Calculated properties

[LDA] Pd2AgZn (Fm-3m): near-Fermi-level density of states (DOS, window half-width ≈ 0.4 eV) = 0.236 states/eV per atom
[r2SCAN] Sc4IrCu2Zn (R-3m), neutral Sc vacancy (14-fold site), 32-atom supercell, referenced to the pure elements: formation energy E_f = 2.9 eV
[MS0] In3Ga3P2As4 (P1), Si substitutional on As (site 3 of 4), 1/8 substitution: computed highest occupied to lowest unoccupied eigenvalue gap = 0.000 eV
[PET-OMat-S (machine-learned potential)] HfNbCoGe2 (C2/m): mean atomic volume = 16 A^3/atom
[HSE06] wurtzite-stannite Cu2HgSiS4, Pb substitutional on Hg, 1/4 substitution: computed widest DOS gap near the Fermi level EF = 1.794 eV, computed highest occupied to lowest unoccupied eigenvalue gap = 1.794 eV
[HSE06] Cu2SnTe3 (Cm), Si substitutional on Cu, 1/10 substitution: near-Fermi-level density of states (DOS, window half-width ≈ 0.4 eV) = 0.176 states/eV per atom
[HSE06] In2Ga3AlSb6 (Pm), Mg substitutional on Al, 1/4 substitution: computed widest DOS gap near the Fermi level EF = 0.439 eV, computed highest occupied to lowest unoccupied eigenvalue gap = 0.000 eV
[HSE06] CuO (P42/mmc), V substituting for Cu, 1 in 16: total spin moment per cell = 2 Bohr magnetons, maximum site-projected spin moment = 1.855 Bohr magnetons
[vdW-DF2] MgPtIn4 (I4/mcm): near-Fermi-level density of states (DOS, window half-width ≈ 0.4 eV) = 0.391 states/eV per atom
[HSE06] Ba7F12Cl2 (P-6), neutral F vacancy (next to 4 Ba and 5 F), supercell size: 42 atoms: computed widest DOS gap near the Fermi level EF = 5.470 eV, computed highest occupied to lowest unoccupied eigenvalue gap = 1.343 eV, total spin moment per cell = 1 Bohr magnetons, maximum site-projected spin moment = 0.041 Bohr magnetons
[r²SCAN-L] Cs2SnZn2Te4 (P-1), neutral Zn vacancy, 27-atom supercell, referenced to the pure elements (remark: doubtful: it includes the strain energy of another functional's geometry): formation energy E_f = 1.0 eV
[r2SCAN] TaCo2Al (Fm-3m), Ru substitutional on Co, 1/16 substitution: energy of substitution = -0.2 eV
[r2SCAN] Hf6NbC4N3 (Cm): near-Fermi-level density of states (DOS, window half-width ≈ 0.4 eV) = 0.200 states/eV per atom
[r2SCAN] Mg3Y3PdCuAl (P3), neutral Y vacancy, supercell size: 27 atoms: near-Fermi-level density of states (DOS, window half-width ≈ 0.4 eV) = 0.686 states/eV per atom
[r2SCAN] ZnAl2Se4 (P-42m), neutral Al vacancy, 56-atom cell, from the pure elements: formation energy E_f = 4.6 eV
[HISS] InGaAl2N4 (C2/m): computed smallest direct gap = 4.191 eV